{"compound": "Ti5Al2C3", "space_group": "R-3m", "system": "dilute Ge solute", "method": "DFT (r2SCAN)", "heat of solution of germanium on the carbon sublattice [eV]": 2.11, "ΔH_sol(Ge on C site) at saturation [eV]": 3.52, "change in supercell volume on replacing one carbon atom with germanium [Å^3]": 13.8}
{"compound": "zirconium aluminum carbide Zr2Al3C4", "space_group": "P63/mmc", "system": "Ge in dilute solid solution", "method": "DFT (r2SCAN)", "heat of solution of germanium on the carbon sublattice [eV]": 1.80, "ΔH_sol(Ge on C site) at saturation [eV]": 1.87, "change in supercell volume on replacing one carbon atom with germanium [Å^3]": 15.1}